Calculations on Ge$_{2}$SnS$_{2}$Te (No. 156) with LDA yield a heat of formation of -0.30 eV atom⁻¹.

Calculations on HgCd$_{3}$MgSe$_{5}$ (No. 160) with optB88-vdW (remark: doubtful: it includes the strain energy of another functional's geometry) yield a heat of formation of -0.64 eV atom⁻¹.

Calculations on In$_{7}$As$_{6}$Sb (No. 160) with r2SCAN yield a heat of formation of -0.36 eV atom⁻¹.

With AM05, we obtain for RbBrF$_{2}$ (No. 194) a heat of formation of -1.93 eV atom⁻¹.